Calculated properties

1. GaAs0.5P0.5–MgS heterointerface, strained to Ge (110): HSE06 + spin-orbit coupling valence band offset (first layer relative to the second layer) 2.51 eV, computed band gap Eg of the first layer 1.64 eV, computed band gap Eg of the second layer 4.53 eV
2. CaSn0.75Ge0.25O3–Ca0.5Pb0.5Sn0.75Ge0.25O3 heterointerface, strained to SrTiO3 (001): a dielectric-dependent hybrid + spin-orbit coupling valence band offset (first layer relative to the second layer) -1.35 eV, computed band gap Eg of the first layer 4.74 eV, computed band gap Eg of the second layer 3.09 eV
3. Al0.8125Ga0.1875N/In0.125Al0.75Ga0.125N on Al0.5625Ga0.4375N(0001): HSE06 + spin-orbit coupling (remark: this method failed a lab check: barrier for holes) valence band offset (first layer relative to the second layer) -0.224 eV
4. Al0.75Ga0.25N–In0.0625Al0.6875Ga0.25N heterointerface, strained to GaN (0001): HSE06 + spin-orbit coupling (remark: this method failed a lab check: barrier for holes) valence band offset (first layer relative to the second layer) -0.0115 eV